Calculated properties

Compound	System	Functional	Remark	Result
bare Mo(110) surface	Ru atom (bonded to 7 C, and to Mo of the surface) of intact adsorbed tricarbonyl(1,3-cyclohexadiene)ruthenium, θ = 0.89 nm⁻²	RPBE ΔSCF on r2SCAN+rVV10 geometries	not checked against measurements; less sure for a transition metal in a compound	core-level Ru 3d5/2 binding-energy shift (relative to Ru bonded to 7 C in gaseous Ru(chd)(CO)3, after adding the adsorbate-free surface's work function) -2.12 eV
OH-terminated amorphous HfO<sub>2</sub> (6.7 OH nm⁻²)	reaction O-H* + Hf(NEtMe)4 → O-Hf(NEtMe)3* + HNEtMe (Hf(NEtMe)4 = tetrakis(ethylmethylamido)hafnium) at a full inhibitor layer of trimethoxy(propyl)silane (bound by Si(nPr)(OMe)3 + H* → SiC5H13O2* + CH4O; 2.5 per nm²), less one molecule per cell,, 1.19 nm² of surface per supercell	optB88-vdW//r2SCAN+rVV10	not checked against measurements; one patch of a glass that a learned potential made	E<sub>TS</sub> relative to the separated reactants -0.02 eV; ΔE<sub>TS</sub>, inhibited minus uninhibited surface, each at its best site 2.15 eV; energy of the adsorbed products relative to the separated reactants -1.13 eV; ΔE<sub>rxn</sub> (separated reactants → separated products) -0.87 eV